First-principles data

Task: estimate the r²SCAN result for rhombohedral PtAuIn4 (space group R-3m) ((0001) biaxial strain, ε = +2.25%).
Answer: average DOS within approximately ±0.2 eV of the Fermi level 0.340 states/eV per atom

Q: What does PET-OMat-S (machine-learned potential) give for NbSi4C5 (space group I-4m2)?
A: The incompressibility is 197 GPa.

Q: What does LDA give for orthorhombic Pb2AlNbO6 (space group Pmm2) ((001) biaxial strain, ε = -1.5%)?
A: The direction-averaged hole mass m_h (harmonic mean) is 0.418 m_e and the ⟨σ_∥⟩ (tension positive) is -5.092 GPa.

Q: What does GFN1-xTB (tight binding) give for cubic ordered GaAs0.25P0.75 (space group P-43m) ([110] axis strained uniaxially by -1.2%)?
A: The average volume per atom is 23 Å³ per atom.

Q: What does PBEsol give for rhombohedral ordered Cs0.5Na0.5F (space group R-3m) ((0001) biaxial strain, ε = +1%) (remark: doubtful)?
A: The direction-averaged hole mass m_h (harmonic mean) is 2.287 m_e.

Q: What does CHGNet 0.3.0 (machine-learned potential) give for ReMoO6 (space group P4/mmm) (remark: without LO-TO splitting)?
A: The ω_max(Γ) is 771 cm^-1.

Task: estimate the PBE result for orthorhombic ZrHfN (space group Pmn2_1).
Answer: ρ_calc 9.922 g cm⁻³, mean nearest-neighbour distance 2.249 Å, lattice constant a 3.274 Å, unit cell dimension b 5.466 Å, cell length c 5.308 Å and ⟨d⟩ from the Hf site to its 3 NNs 2.238 Å

Q: What does PBEsol give for monoclinic Zr5TiN6 (space group C2/m) ([001] axis strained uniaxially by +3%)?
A: The lattice constant a is 9.987 Å, the unit cell dimension b is 4.498 Å, the cell length c is 6.564 Å, the ρ_calc is 7.010 g cm⁻³, the mean nearest-neighbour distance is 2.239 Å and the minimum first-shell coordination distance d_min of N is 2.227 Å.

Task: estimate the PBE result for 6H-SiC (space group P63mc).
Answer: lattice constant a 3.095 Å, cell length c 15.19 Å, ρ_calc 3.172 g cm⁻³, mean nearest-neighbour distance 1.895 Å and shortest interatomic distance involving Si 1.894 Å
In the lab, it shows a = 3.081, c = 15.117 Å (6H, 297 K, Debye-Scherrer) and a density of 3.2 g/cm³ (α (6H)).

Task: estimate the PBE+D3 result for CaPbSn2O6 (space group I-42m).
Answer: formation energy per atom -1.7 eV per atom

Task: estimate the PBE result for CdZnTe2 (space group P3m1).
Answer: formation energy per atom -0.4 eV per atom

Q: What does LDA give for monoclinic SnSi4CGe4 (space group Cm) ((001) biaxial strain, ε = -0.8%)?
A: The calculated band-gap energy is 0.0 eV.